At the DFT-r2SCAN level, vacancy-assisted diffusion of substitutional F on O sites in alpha-alumina (space group No. 167) (path: the lowest for long-range travel, charge +3) (remark: the pair may not be bound; a rival form or path lies close; not checked against measurements) shows a lowest principal value of the migration dipole tensor, P_saddle − ⟨P_ground⟩ with the ground state averaged over its orientations (positive when it dilates the lattice) of -4.7 eV, an intermediate principal component of the activation elastic dipole, saddle point minus orientation-averaged ground state (positive if it expands the crystal) of 2.1 eV and a largest principal value of the saddle-point elastic dipole tensor relative to the orientationally averaged ground-state dipole tensor (positive for lattice expansion) of 12.6 eV.